Calculated properties

According to DFT-PBEsol, anion-doped polar o-ZrO2 with 3.12% of the anion sites occupied by C and 3.12% of the O sites vacant as charge compensation (0 GPa, relaxed Zr32C2O60 supercell, single domain, 1-axis on the long axis, 3-axis on the polarization vector as defined from cubic fluorite) (remark: not checked against measurements) has a piezoelectric tensor element e33 of -0.78 C m⁻², a piezoelectric tensor element e31 of -0.62 C m⁻², a piezoelectric tensor element e32 of -1.17 C m⁻², a piezoelectric tensor element e15 of -0.03 C m⁻² and a piezoelectric tensor element e24 of 0.96 C m⁻².
According to DFT-r2SCAN, polar Pca2₁ HfO2 with cation-site fractions of 12.5% Al and 6.25% Mo (fully relaxed, one Hf26Al4Mo2O64 special quasirandom structure (SQS), single-domain, x_1 along the long axis and x_3 along P, with P referenced to fluorite) (remark: not checked against measurements) has a piezoelectric tensor element e33 of -2.15 C m⁻², a piezoelectric tensor element e31 of -4.02 C m⁻², a piezoelectric tensor element e32 of -1.89 C m⁻², a piezoelectric tensor element e15 of -0.80 C m⁻² and a piezoelectric tensor element e24 of 0.36 C m⁻².
At the DFT-HSE06 level, polar orthorhombic (Pca21) ZrO2 with Ba on 6.25% of the cation sites and Ta on 12.5% of the cation sites (stress-free, one quasi-random Zr26Ta4Ba2O64 cell, single domain, axis 1 the long one and 3 along the polarization as counted from fluorite) (remark: not checked against measurements) shows a piezoelectric tensor element e33 of -2.35 C m⁻², a piezoelectric tensor element e31 of -3.96 C m⁻², a piezoelectric tensor element e32 of -2.87 C m⁻², a piezoelectric tensor element e15 of -0.59 C m⁻² and a piezoelectric tensor element e24 of 0.31 C m⁻².
According to DFT-PBEsol, polar o-Hf0.5Zr0.5O2 with 12.5% of the cations replaced by Pr and 3.12% of the O sites left vacant as compensation (fully relaxed, one Hf14Zr14Pr4O62 special quasirandom structure (SQS), single-domain, x_1 along the long axis and x_3 along P, with P referenced to fluorite) (remark: not checked against measurements) has a piezoelectric tensor element e33 of -0.96 C m⁻², a piezoelectric tensor element e31 of -0.32 C m⁻², a piezoelectric tensor element e32 of -1.09 C m⁻², a piezoelectric tensor element e15 of 0.17 C m⁻² and a piezoelectric tensor element e24 of 0.75 C m⁻².